Formula & Space group & Case & Functional & Remark & Result \\
\hline
WMnAl & I4mm & on the lattice of CrMnAl & GGA-PBEsol & - & softest optical mode frequency at q = 0 (negative if unstable) 273.2 cm⁻¹ \\
Fe3PtPd2 & Cmmm & - & MS1 & - & net magnetization 1.71 Bohr magnetons per atom \\
Gd$_{2}$BiO$_{2}$ & I4/mmm & under biaxial strain of -1% in the (001) plane & PBEsol+SOC & - & net magnetization 2.77 Bohr magnetons per atom \\
Ta$_{2}$TiN$_{3}$ & Amm2 & - & LAK & doubtful: it includes the strain energy of another functional's geometry & formation energy from the elements -1.29 eV atom⁻¹ \\
HfLi2 & P6/mmm & - & PET-MAD-S 1.6 (machine-learned potential) & - & formation energy from the elements 0.45 eV atom⁻¹ \\
Zn$_{2}$SnTe$_{2}$Se$_{2}$ & P2 & - & PET-MAD-S 1.6 (machine-learned potential) & - & volume 28.9 Å3/atom \\
TlMnF6 & R-3 & - & PBEsol+U & - & DOS near E$_{F}$ (about ±0.2 eV) 0.282 states/eV per atom; spin polarisation near the Fermi level 100 %; largest single-site spin moment (m$_{max}$) 3.857 Bohr magnetons \\
Cs$_{4}$HCl$_{2}$Br & P2/m & - & GGA-PBEsol & - & volume 40.8 Å3/atom \\
MgGaAlSeS$_{2}$Te & P1 & - & GGA-PBEsol & - & Voigt–Reuss–Hill shear modulus 19.03 GPa; VRH Young's modulus 48.74 GPa; frequency of the highest optical mode at Γ in the computed cell 428.0 cm⁻¹; energy of mixing ΔE$_{mix}$ (reference states: MgGaAlSe$_{3}$Te and MgGaAlS$_{3}$Te, both in space group P1) 1.532 meV/atom; ν$_{VRH}$ 0.281; aggregate compressional wave velocity V$_{P}$ 4.090 km s⁻¹ \\
Cu$_{6}$Al$_{2}$B & Fm$\bar{3}$m & - & HSE & - & theoretical band gap 0.00 eV \\
Cu$_{2}$GaBS$_{4}$ & I$\bar{4}$ & ε = +4.5% along [100], all other strain components zero & GGA-PBEsol & - & softest optical mode frequency at q = 0 (negative if unstable) 82.13 cm⁻¹ \\
Cd$_{2}$Sn$_{3}$O$_{8}$ & C2/m & - & GGA-PBEsol & - & theoretical band gap 1.18 eV \\